Task: estimate the r²SCAN result for rhombohedral Ti3N2 (space group No. 167).
Answer: net magnetic moment 0.00 μB/atom

Task: estimate the r²SCAN+rVV10 result for monoclinic AlPd6Y2 (space group No. 12).
Answer: net magnetic moment 0.00 μB/atom

Task: estimate the r²SCAN result for tetragonal Sn8Pd40Y7La (space group No. 139).
Answer: net magnetic moment 0.00 μB/atom

Task: estimate the r²SCAN+rVV10 result for Ba2SrUO6 (space group P21/c).
Answer: net magnetic moment 0.00 μB/atom

Q: What does r²SCAN give for monoclinic Sc2O5Se (space group No. 14)?
A: The net magnetic moment is 0.00 μB/atom.

Q: What does r²SCAN+rVV10 give for rutile GeO2 (space group P42/mnm)?
A: The net magnetic moment is 0.00 μB/atom.

Q: What does r²SCAN+rVV10 give for Li2Co3NbO8 (space group P4332)?
A: The net magnetic moment is 0.00 μB/atom.

Task: estimate the r²SCAN result for orthorhombic Y3CBi (space group No. 65).
Answer: net magnetic moment 0.00 μB/atom

Q: What does r²SCAN+rVV10 give for cubic NiNb3 (space group No. 225)?
A: The net magnetic moment is 0.00 μB/atom.

Task: estimate the r²SCAN result for W2Al3Ge (space group P1).
Answer: net magnetic moment 0.00 μB/atom

Task: estimate the r²SCAN result for orthorhombic Cd5Au3Sr2 (space group No. 36).
Answer: net magnetic moment 0.00 μB/atom

Q: What does r²SCAN give for orthorhombic W3O8 (space group No. 65) (remark: the magnetic order is undecided)?
A: The net magnetic moment is 0.10 μB/atom.

Task: estimate the r²SCAN+rVV10 result for orthorhombic Sn4Cd4Ca3 (space group No. 71).
Answer: net magnetic moment 0.00 μB/atom

Task: estimate the r²SCAN+rVV10 result for pseudocubic Si3P4 (space group No. 215).
Answer: net magnetic moment 0.00 μB/atom

Task: estimate the r²SCAN result for Y2SbS (space group Pnma).
Answer: net magnetic moment 0.00 μB/atom

Task: estimate the r²SCAN result for orthorhombic IrY3 (space group No. 62).
Answer: net magnetic moment 0.00 μB/atom

Task: estimate the r²SCAN+rVV10 result for Dy5SnSe4 (space group I4/m) (remark: 4f moments left out).
Answer: net magnetic moment 0.00 μB/atom

Q: What does r²SCAN+rVV10 give for trigonal InSiS3 (space group No. 162)?
A: The net magnetic moment is 0.00 μB/atom.

Task: estimate the r²SCAN result for orthorhombic Ga6La4O15 (space group No. 46).
Answer: net magnetic moment 0.00 μB/atom

Task: estimate the r²SCAN+U result for monoclinic W2Mn3Ni3Li4O16 (space group No. 8).
Answer: net magnetic moment 0.04 μB/atom

Task: estimate the r²SCAN+rVV10 result for La2SI2 (space group R-3m).
Answer: net magnetic moment 0.00 μB/atom

Q: What does r²SCAN give for PdZr15O32 (space group P1)?
A: The net magnetic moment is 0.00 μB/atom.

Task: estimate the r²SCAN+rVV10 result for monoclinic ordered Hf0.5Zr1.5S3 (space group No. 12).
Answer: net magnetic moment 0.00 μB/atom

Task: estimate the PBE0 result for triclinic Hf8Zn7AgF48 (space group No. 2) (remark: the magnetic order is undecided).
Answer: net magnetic moment 0.02 μB/atom